tetragonal Br4 F4 Sn1 Sr3 (space group P4mm) by r²SCAN -> electrons per atom (filled shells, F 2p) 5.7, band centre from the valence band top (filled shells, F 2p) -4.08 eV
hexagonal Ti4 Zr3 (space group P63/m) by r²SCAN -> electrons per atom (filled shells, Zr 4d) 3.2, band centre from the Fermi level (filled shells, Zr 4d) -1.58 eV, electrons per atom (filled shells, Ti 3d) 2.8, band centre from the Fermi level (filled shells, Ti 3d) -1.32 eV
monoclinic Hg1 K1 S3 Sb1 (space group C2/c) by r2SCAN+rVV10 -> electrons per atom (filled shells, Sb 5p) 2.6, electrons per atom (filled shells, S 3p) 4.9, band centre from the valence band top (filled shells, S 3p) -2.12 eV
monoclinic Ca2 Zn1 (space group C2/m) by r²SCAN -> electrons per atom (filled shells, Zn 3d) 10, band centre from the Fermi level (filled shells, Zn 3d) -7.29 eV
rhombohedral Au15 Ca2 Sn2 (space group R-3m) by r²SCAN -> electrons per atom (filled shells, Au 5d) 9.8, band centre from the Fermi level (filled shells, Au 5d) -4.49 eV, electrons per atom (filled shells, Sn 5s) 1.7, band centre from the Fermi level (filled shells, Sn 5s) -7.14 eV, electrons per atom (filled shells, Sn 5p) 2.8, band centre from the Fermi level (filled shells, Sn 5p) -3.35 eV
hexagonal Hg1 Rb6 S4 (space group P63mc) by r2SCAN+rVV10 -> electrons per atom (filled shells, Rb 4p) 6.0, band centre from the valence band top (filled shells, Rb 4p) -10.62 eV, electrons per atom (filled shells, Hg 5d) 10, band centre from the valence band top (filled shells, Hg 5d) -5.59 eV, electrons per atom (filled shells, S 3p) 5.3, band centre from the valence band top (filled shells, S 3p) -0.67 eV
tetragonal As3 Ca2 Ni4 Rh1 (space group P-4m2) by r²SCAN -> electrons per atom (filled shells, As 4p) 4.1, band centre from the Fermi level (filled shells, As 4p) -4.27 eV
trigonal C2 Cr3 Ga2 Mo1 (space group P3m1) by r²SCAN -> electrons per atom (filled shells, Mo 4d) 5.1, band centre from the Fermi level (filled shells, Mo 4d) -3.31 eV, electrons per atom (filled shells, Cr 3d) 5.0, band centre from the Fermi level (filled shells, Cr 3d) -2.57 eV, electrons per atom (filled shells, Ga 4s) 1.1, band centre from the Fermi level (filled shells, Ga 4s) -6.47 eV
Sb3As (space group R-3m) by r2SCAN+rVV10 -> electrons per atom (filled shells, Sb 5s) 1.8, band centre from the Fermi level (filled shells, Sb 5s) -9.20 eV, electrons per atom (filled shells, Sb 5p) 3.1, band centre from the Fermi level (filled shells, Sb 5p) -3.44 eV, electrons per atom (filled shells, As 4s) 1.8, band centre from the Fermi level (filled shells, As 4s) -10.85 eV
rhombohedral Bi4 Ir1 (space group R-3m) by r2SCAN+rVV10 -> electrons per atom (filled shells, Ir 5d) 8.1, band centre from the Fermi level (filled shells, Ir 5d) -3.15 eV, electrons per atom (filled shells, Bi 6s) 1.9, band centre from the Fermi level (filled shells, Bi 6s) -11.28 eV, electrons per atom (filled shells, Bi 6p) 3.0, band centre from the Fermi level (filled shells, Bi 6p) -3.39 eV
cubic Cl1 O5 P1 Rb6 (space group F-43m) by r²SCAN -> electrons per atom (filled shells, Cl 3p) 5.8, band centre from the valence band top (filled shells, Cl 3p) -3.16 eV
orthorhombic Ba2 Eu2 O8 Pt1 Zn1 (space group Pnma) by r²SCAN -> electrons per atom (filled shells, Ba 5p) 5.9, band centre from the valence band top (filled shells, Ba 5p) -11.47 eV, electrons per atom (filled shells, Eu 5d) 1.3, band centre from the valence band top (filled shells, Eu 5d) -3.24 eV, electrons per atom (filled shells, Eu 4f) 6.2, band centre from the valence band top (filled shells, Eu 4f) -1.20 eV
tetragonal Br1 Te2 Tl5 (space group I4/mcm) by r2SCAN+rVV10 -> electrons per atom (filled shells, Tl 6s) 1.8, band centre from the valence band top (filled shells, Tl 6s) -5.34 eV, electrons per atom (filled shells, Tl 6p) 1.1, electrons per atom (filled shells, Te 5s) 1.7, band centre from the valence band top (filled shells, Te 5s) -10.83 eV, electrons per atom (filled shells, Te 5p) 4.3
orthorhombic As1 Cs1 O6 W1 (space group Ima2) by r²SCAN -> electrons per atom (filled shells, Cs 5p) 6.0, band centre from the valence band top (filled shells, Cs 5p) -5.93 eV, electrons per atom (filled shells, W 5d) 3.1, band centre from the valence band top (filled shells, W 5d) -4.57 eV, electrons per atom (filled shells, As 4s) 0.6, band centre from the valence band top (filled shells, As 4s) -9.88 eV
monoclinic Mg1 Ni2 O6 Te1 (space group P21/c) by r2SCAN+U -> electrons per atom (filled shells, Ni 3d) 8.2, band centre from the valence band top (filled shells, Ni 3d) -2.51 eV, electrons per atom (filled shells, Te 5s) 0.7, band centre from the valence band top (filled shells, Te 5s) -9.67 eV, electrons per atom (filled shells, Te 5p) 1.2, band centre from the valence band top (filled shells, Te 5p) -5.70 eV
rhombohedral Pd2 Rh3 (space group R-3m) by r²SCAN -> electrons per atom (filled shells, Rh 4d) 8.1, band centre from the Fermi level (filled shells, Rh 4d) -3.03 eV, electrons per atom (filled shells, Pd 4d) 9.3, band centre from the Fermi level (filled shells, Pd 4d) -2.81 eV
PbGdF5 (space group C2/c) by r²SCAN -> electrons per atom (filled shells, Gd 4f) 7.1, band centre from the valence band top (filled shells, Gd 4f) -1.23 eV, electrons per atom (filled shells, F 2p) 5.6, band centre from the valence band top (filled shells, F 2p) -2.19 eV
tetragonal Al3 Ga2 Ta2 Zn1 (space group P-4m2) by r²SCAN -> electrons per atom (filled shells, Ga 4p) 2.5, band centre from the Fermi level (filled shells, Ga 4p) -3.74 eV, electrons per atom (filled shells, Al 3p) 2.1, band centre from the Fermi level (filled shells, Al 3p) -4.20 eV
orthorhombic Fe5 Gd1 P3 (space group Pnma) by r²SCAN -> electrons per atom (filled shells, Gd 5d) 2.6, electrons per atom (filled shells, Gd 4f) 7.1, band centre from the Fermi level (filled shells, Gd 4f) -4.99 eV, electrons per atom (filled shells, Fe 3d) 6.8, band centre from the Fermi level (filled shells, Fe 3d) -3.03 eV, electrons per atom (filled shells, P 3p) 3.9
K3Fe(SO4)3 (space group R-3) by r2SCAN+U -> electrons per atom (filled shells, O 2p) 4.9, band centre from the valence band top (filled shells, O 2p) -2.74 eV
monoclinic La1 Mg1 O6 Ru1 Sr1 (space group Pc) by r²SCAN -> electrons per atom (filled shells, La 5d) 1.2, band centre from the valence band top (filled shells, La 5d) -3.11 eV, electrons per atom (filled shells, La 4f) 0.2, band centre from the valence band top (filled shells, La 4f) -2.17 eV, electrons per atom (filled shells, Ru 4d) 5.5, band centre from the valence band top (filled shells, Ru 4d) -4.17 eV
orthorhombic Rb2TiO3 (rubidium metatitanate) (space group Cmcm) by r²SCAN -> electrons per atom (filled shells, Rb 4p) 6.0, band centre from the valence band top (filled shells, Rb 4p) -9.66 eV, electrons per atom (filled shells, Ti 3d) 2.1, band centre from the valence band top (filled shells, Ti 3d) -2.19 eV, electrons per atom (filled shells, O 2p) 5.0, band centre from the valence band top (filled shells, O 2p) -1.43 eV
orthorhombic Ge2 Ru1 Zr1 (space group Pbam) by r²SCAN -> electrons per atom (filled shells, Zr 4d) 3.1, band centre from the Fermi level (filled shells, Zr 4d) -2.68 eV, electrons per atom (filled shells, Ru 4d) 7.4, band centre from the Fermi level (filled shells, Ru 4d) -2.84 eV, electrons per atom (filled shells, Ge 4s) 1.3, band centre from the Fermi level (filled shells, Ge 4s) -9.34 eV
nine-layer rhombohedral barium ruthenate by r²SCAN -> electrons per atom (filled shells, Ba 5p) 5.9, band centre from the valence band top (filled shells, Ba 5p) -12.33 eV, electrons per atom (filled shells, Ru 4d) 5.9, band centre from the valence band top (filled shells, Ru 4d) -3.82 eV, electrons per atom (filled shells, O 2p) 4.9, band centre from the valence band top (filled shells, O 2p) -4.05 eV
monoclinic F6 Mn1 Sn2 (space group C2/c) by r2SCAN+U -> electrons per atom (filled shells, F 2p) 5.7, band centre from the valence band top (filled shells, F 2p) -4.25 eV
tetragonal Au1 Pt5 V4 (space group P4/mmm) by r²SCAN -> electrons per atom (filled shells, V 3d) 3.8, band centre from the Fermi level (filled shells, V 3d) -1.95 eV, electrons per atom (filled shells, Pt 5d) 8.9, band centre from the Fermi level (filled shells, Pt 5d) -4.12 eV, electrons per atom (filled shells, Au 5d) 9.7, band centre from the Fermi level (filled shells, Au 5d) -4.42 eV
rhombohedral Ca2 Cd1 S6 U1 (space group R3) by r2SCAN+rVV10 -> electrons per atom (filled shells, Cd 4d) 10, band centre from the valence band top (filled shells, Cd 4d) -7.40 eV, electrons per atom (filled shells, U 6d) 2.9, electrons per atom (filled shells, U 5f) 2.8, band centre from the valence band top (filled shells, U 5f) -0.93 eV, electrons per atom (filled shells, S 3p) 4.8
cubic Np1 O6 Rb2 Zr1 (space group Fm-3m) by r2SCAN+U -> electrons per atom (filled shells, Zr 4d) 1.7, band centre from the valence band top (filled shells, Zr 4d) -2.63 eV, electrons per atom (filled shells, O 2p) 4.8, band centre from the valence band top (filled shells, O 2p) -1.68 eV
cubic Re1 S1 Te1 (space group F-43m) by r²SCAN -> electrons per atom (filled shells, Re 5d) 5.7, band centre from the valence band top (filled shells, Re 5d) -4.08 eV, electrons per atom (filled shells, Te 5s) 1.8, band centre from the valence band top (filled shells, Te 5s) -12.01 eV, electrons per atom (filled shells, Te 5p) 4.2, band centre from the valence band top (filled shells, Te 5p) -3.64 eV
tetragonal Mo4 Si3 Ta1 (space group I4/mcm) by r²SCAN -> electrons per atom (filled shells, Ta 5d) 4.1, band centre from the Fermi level (filled shells, Ta 5d) -3.01 eV, electrons per atom (filled shells, Mo 4d) 5.4, band centre from the Fermi level (filled shells, Mo 4d) -2.93 eV, electrons per atom (filled shells, Si 3p) 2.7, band centre from the Fermi level (filled shells, Si 3p) -4.39 eV
ZrRhIrSn (space group I-4m2) by r²SCAN -> electrons per atom (filled shells, Zr 4d) 3.0, band centre from the Fermi level (filled shells, Zr 4d) -3.51 eV, electrons per atom (filled shells, Rh 4d) 8.4, band centre from the Fermi level (filled shells, Rh 4d) -3.13 eV, electrons per atom (filled shells, Ir 5d) 8.1, band centre from the Fermi level (filled shells, Ir 5d) -3.39 eV
monoclinic Cs2 Pb1 S2 (space group P21/c) by r2SCAN+rVV10 -> electrons per atom (filled shells, Cs 5p) 5.9, band centre from the valence band top (filled shells, Cs 5p) -8.48 eV, electrons per atom (filled shells, Pb 6s) 1.8, band centre from the valence band top (filled shells, Pb 6s) -7.24 eV, electrons per atom (filled shells, Pb 6p) 1.9, electrons per atom (filled shells, S 3p) 5.0